orthorhombic Bi2GaZr5Hf [Amm2]
functional: PET-OMAD-S (machine-learned potential)
formation energy: -0.5 eV/atom

orthorhombic manganese aluminum (MnAl) [Pmma]
functional: vdW-DF-cx
remark: doubtful: it includes the strain energy of another functional's geometry
formation energy: -0.2 eV/atom
measured: MnAl (phase not stated): formation enthalpy -43.4 kJ/mol

orthorhombic Sn3ZrO8 [Immm]
functional: DFT-PBEsol
formation energy: -2.2 eV/atom

PtCd3Ag [Cm]
functional: DFT-r2SCAN
formation energy: -0.2 eV/atom

Pt5Sn2 [P4/mmm]
functional: SG4
formation energy: -0.4 eV/atom

Ga3BiSb2Se6Te3 [P31m]
functional: PET-OMAD-S (machine-learned potential)
remark: doubtful: it includes the strain energy of another functional's geometry
formation energy: -0.3 eV/atom

tetragonal PdMnNb2 [P4/mmm]
functional: DFT-HSE06
remark: doubtful: it includes the strain energy of another functional's geometry
formation energy: 0.2 eV/atom

tetragonal Cu2K2Cs8O4TeS [I4/mmm]
functional: DFT-r2SCAN
formation energy: -1.2 eV/atom

V7WMo4Pd4 [I4mm]
functional: DFT-PBEsol
formation energy: -0.2 eV/atom

NiRh2S4 [Fd-3m]
functional: DFT-HSE06
remark: doubtful: it includes the strain energy of another functional's geometry
formation energy: -0.6 eV/atom

Cd4HgS4Te [Imm2]
functional: DFT-PBEsol
formation energy: -0.5 eV/atom

Sn4Ge3C [Cm]
functional: PET-OMAD-S (machine-learned potential)
formation energy: 0.3 eV/atom

trigonal GaInSeTe [P3m1]
functional: DFT (LDA)
remark: doubtful: it includes the strain energy of another functional's geometry
formation energy: -0.3 eV/atom

monoclinic Ti3Zr2Ge4 [P21/c]
functional: DFT (LDA)
remark: doubtful: it includes the strain energy of another functional's geometry
formation energy: -0.9 eV/atom

orthorhombic PdScY [Pnma]
functional: WC
remark: doubtful: it includes the strain energy of another functional's geometry
formation energy: -0.7 eV/atom

Cd4HgSeTe4 [Imm2]
functional: DFT (LDA)
remark: doubtful: it includes the strain energy of another functional's geometry
formation energy: -0.3 eV/atom